Calculated properties

With HSE06, we obtain for Sc2ZrNiAu2Al3(010) surface [Amm2] (film thickness 6.2 Å) a work function of 3.49 eV.

Calculations on the (111) face of TaH2 (tantalum dihydride) [Fm-3m] (film thickness 5.2 Å) with HSE06 yield a work function of 4.21 eV.

With r2SCAN, we obtain for Hf6Zn7(10-11) surface [R-3m] (film thickness 13.3 Å) a work function of 3.74 eV.

Calculations on the (001) surface of Pt4Cu5 [I4/mmm] (5.7 Å film) with WC yield a work function of 5.19 eV.

With HISS, we obtain for a (100)-oriented slab of In8Se (~11 Å thick) (remark: doubtful: this k-mesh is coarse for a metal) a work function of 3.98 eV.

With HISS, we obtain for YGa6(101) surface [P4/nbm] (film thickness 9.2 Å) a work function of 4.38 eV.

Calculations on Au2Al(001) surface [Pnma] (film thickness 4.4 Å) with r2SCAN yield a work function of 4.77 eV.

Calculations on BaNiSb(001) surface [P2_13] (film thickness 3.4 Å) with r2SCAN yield a work function of 3.02 eV.

With r2SCAN, we obtain for BaThSb2(11-20) surface [R-3m] (film thickness 6.9 Å) a work function of 3.37 eV.

Calculations on the (101) face of Cr2B (dichromium boride) [I4/mcm] (film thickness 6.5 Å) with PBEsol yield a work function of 4.34 eV. Experiment gives Cr2B (phase not stated) a work function of 2.58 eV (298 K).

With MS0, we obtain for a two-dimensional crystal of HfZrS2Te2 [P2/m] (2 layers thick) a work function of 5.09 eV.

Calculations on Y2Pd2In(100) surface [P4/mbm] (film thickness 3.8 Å) with HISS yield a work function of 3.25 eV.